N12 predicts that Ir4Co4Si3Ge in Pm, monoclinic (remark: doubtful: it includes the strain energy of another functional's geometry) has a formation energy of -0.55 eV atom⁻¹.

PET-OMAD-S+D3(BJ) (machine-learned potential) gives ZrPt2S6 in C2/m, monoclinic (remark: doubtful: it relaxed to a cell whose proportions differ from the given one's by over 8%; without LO-TO splitting) a top zone-centre optical mode of 350 cm⁻¹.

DD-RSH-CAM predicts that Pb2ZnO2Cl2 in C2/m, monoclinic ((001) biaxial strain, ε = +3%) has a calculated Eg^dir of 4.172 eV.

PBEsol predicts that Sr3Cd4Si2 in C2/m has an atomic volume of 26.4 Å³ per atom.

TM predicts that Li5AgS4 in C2/m, monoclinic has a median of the optical transition energies of 1.875 eV.

EAM (force field) predicts that W2Cu5Pt7Au2 in I-42m, tetragonal (remark: without LO-TO splitting) has a top zone-centre optical mode of 202 cm⁻¹.

r²SCAN gives TiWCoCu in Pm, monoclinic a total magnetic moment per atom of 0.18 Bohr magnetons per atom.

MGGAC predicts that Fe2Pt in C2/m, monoclinic (pressure: 3 GPa) has a DOS near EF (about ±0.2 eV) of 0.634 states/eV per atom, a spin polarization around the Fermi energy of -58.55 % and a maximum local spin moment of 3.091 μ_B.

r2SCAN+rVV10 predicts that SnBiSbTe4 in P21/m, monoclinic (lattice parameters set to GeBiSbTe4 values) has a calculated band gap Eg of 0.39 eV.

HSE06+D3 gives CS14 in R-3m, rhombohedral (pressure: 1 GPa) (remark: doubtful) an electron effective mass of 0.57 m₀.

r²SCAN predicts that Fe2Pt5Zn in I4/mmm, tetragonal (AFM, alternating (110) planes) has a DOS near EF (about ±0.4 eV) of 0.694 states/eV per atom, a maximum local spin moment of 3.369 μ_B and a total energy with respect to the ferromagnetically initialised solution of 115.5 meV per Fe atom.

PET-OMAD-S (machine-learned potential) gives Sn6GeSi3 in R3m (+1.5% biaxial strain in the (0001) plane) an atomic volume of 29.2 Å³ per atom.